Simulation summary

Compound	Space group	System	Functional	Volume per atom [Å3/atom]
SrHg3Ga	I4mm	-0.75% uniaxial strain along [100]	r²SCAN	25.3